formula & symmetry & functional & result \\
\hline
LaRhGa$_{2}$Si & Imm2 & DFT-r2SCAN & interband ε$_{2}$ at 0.5 eV 37; interband ε$_{2}$ at 0.75 eV 37; interband ε$_{2}$ at 1 eV 33; interband ε$_{2}$ at 1.25 eV 23; interband ε$_{2}$ at 1.5 eV 25; interband ε$_{2}$ at 2 eV 21 \\
YbOs$_{2}$Si$_{2}$ & I4/mmm & DFT-r2SCAN & interband ε$_{2}$ at 3 eV 10; interband ε$_{2}$ at 5 eV 8.9 \\
Y$_{2}$Co$_{2}$Al & Immm & DFT-r2SCAN & interband ε$_{2}$ at 3 eV 12; interband ε$_{2}$ at 5 eV 6.1 \\
Zr$_{3}$Zn$_{3}$N & Fd$\bar{3}$m & DFT-r2SCAN & interband ε$_{2}$ at 3 eV 12; interband ε$_{2}$ at 5 eV 8.7 \\
Mg4RhGa & I4/mcm & DFT-r2SCAN & interband ε$_{2}$ at 3 eV 10; interband ε$_{2}$ at 5 eV 3.6 \\
SrAuGa3 & Cmcm & DFT-r2SCAN & interband ε$_{2}$ at 0.5 eV 37; interband ε$_{2}$ at 0.75 eV 45; interband ε$_{2}$ at 1 eV 39; interband ε$_{2}$ at 1.25 eV 29; interband ε$_{2}$ at 1.5 eV 23; interband ε$_{2}$ at 2 eV 15 \\
Hf3PdAl3Si2 & P-62m & DFT-r2SCAN & interband ε$_{2}$ at 3 eV 17; interband ε$_{2}$ at 5 eV 11 \\
SrIn$_{4}$Ge$_{2}$ & Cmmm & DFT-r2SCAN & interband ε$_{2}$ at 0.5 eV 107; interband ε$_{2}$ at 0.75 eV 71; interband ε$_{2}$ at 1 eV 63; interband ε$_{2}$ at 1.25 eV 40; interband ε$_{2}$ at 1.5 eV 32; interband ε$_{2}$ at 2 eV 25 \\